Calculated properties

formula & symmetry & system & functional & remark & result \\
\hline
TiAuIn & Cmcm & - & hybrid DFT (HSE06) & doubtful: the average over energy may be far from the value at the Fermi level itself, and can even change the other way & near-Fermi-level density of states (DOS, window half-width ≈ 0.4 eV) 0.528 states/eV per atom \\
KLi2LuSb2 & P-3m1, trigonal & (11-20) surface plane, d_slab = 11.5 Å & HSEsol & - & electron affinity (EA) 2.68 eV \\
MgLaScIn & F-43m & neutral $\mathrm{Sc_{La}}$, 32 atoms/cell & DFT (r2SCAN) & - & average nearest-neighbor outward relaxation at the defect site -0.166 Å; maximum atomic displacement in the host lattice 0.204 Å \\
Ti2MoRu & P4/mmm & neutral Ru vacancy, 32-atom cell & HSEsol & - & near-Fermi-level density of states (DOS, window half-width ≈ 0.4 eV) 0.758 states/eV per atom \\
pyrite-type GeN2 & Pa-3 & - & DFT (r2SCAN) & - & average volume per atom 8.6 Å^3/atom \\
GdRuSi & P4/nmm & (1 0 0) surface plane, 4.2-Å-thick slab & DFT-PBEsol & - & work function Φ 3.64 eV \\
1T-hafnium ditelluride & - & $\mathrm{Ge_{Te}}$, 1 out of 18 & r²SCAN+D3(BJ) & - & substitution energy E$_{sub}$ 2.71 eV \\
Pb$_{2}$CdSnSe$_{4}$ & R-3m & neutral $\mathrm{V_{Pb}}$, 32 atoms/cell & hybrid DFT (HSE06) & doubtful & calculated largest spacing between adjacent energy levels near the Fermi level 0.337 eV \\
RhNiCu$_{2}$ & C2/m & (0 1 0) surface plane, 3.8-Å-thick slab & DFT (r2SCAN) & doubtful & work function Φ 4.39 eV \\
RuIr2Co2 & P-3m1 & (10-10) surface, 6.9 Å film & DFT (LDA) & - & magnetization M 0.66 μB/atom \\
LuBiO4 & C2/c & (010) surface, 16.4 Å film & DFT-PBEsol & - & ionization potential 7.14 eV \\
BaGa$_{4}$O$_{7}$ & Pmn2$_{1}$ & - & AM05 & - & calculated largest spacing between adjacent energy levels near the Fermi level 2.991 eV; calculated energy gap between occupied and unoccupied states 2.991 eV \\
macedonite (lead titanium oxide) & - & $\mathrm{Sr_{Ti}}$, 1 out of 8 & SCAN+rVV10 & doubtful: it includes the strain energy of another functional's geometry & substitution energy E$_{sub}$ 6.09 eV \\
InAt$_{3}$ & C2/m & - & rVV10 & - & bulk modulus B$_{0}$ 16 GPa \\
V$_{2}$W$_{3}$N$_{5}$ & P-6m2 & - & DFT-PBEsol & - & near-Fermi-level density of states (DOS, window half-width ≈ 0.4 eV) 0.383 states/eV per atom \\
Ba$_{3}$Ta$_{2}$TiO$_{9}$ & P-3m1 & - & DFT (r2SCAN) & - & a-axis length 5.751 Å; lattice parameter c 7.049 Å \\
HfZr2Ag & P4/mmm & - & SCAN+rVV10 & doubtful: it includes the strain energy of another functional's geometry & ΔH$_{f}$ -0.11 eV per atom \\
TaNbC$_{2}$ & P-6m2 & $\mathrm{Cr_{Nb}}$, 1 out of 8 & hybrid DFT (HSE06) & - & near-Fermi-level density of states (DOS, window half-width ≈ 0.4 eV) 0.279 states/eV per atom; degree of spin polarisation around E$_{F}$ 5.95 %; highest spin magnetic moment among all atomic sites 2.933 Bohr magnetons \\
Cd$_{2}$SSe & Pmm2 & - & evGW0@r²SCAN & - & calculated largest spacing between adjacent energy levels near the Fermi level 1.463 eV; calculated energy gap between occupied and unoccupied states 1.463 eV \\
trirutile zinc tantalate & - & (1 0 0) surface plane, 9.5-Å-thick slab & DFT-PBEsol & - & electron affinity (EA) 4.54 eV \\
A15 Ti$_{3}$Ir & Pm-3n & - & revTPSS & - & near-Fermi-level density of states (DOS, window half-width ≈ 0.4 eV) 1.321 states/eV per atom \\
Zr2Fe3Si & P63/mmc & - & DFT (r2SCAN) & - & near-Fermi-level density of states (DOS, window half-width ≈ 0.4 eV) 0.466 states/eV per atom; degree of spin polarisation around E$_{F}$ 4.09 %; highest spin magnetic moment among all atomic sites 2.234 Bohr magnetons \\
BaPtTe & Cmcm & - & DFT (r2SCAN) & - & a-axis length 4.672 Å; cell length b 8.078 Å; lattice parameter c 9.288 Å; volumetric mass density 8.716 g/cm^3; mean nearest-neighbour distance 2.980 Å; Ba–neighbour distance averaged over the 12 closest atoms 3.557 Å \\
V5InC2 & Immm & - & hybrid DFT (HSE06) & - & near-Fermi-level density of states (DOS, window half-width ≈ 0.4 eV) 0.369 states/eV per atom \\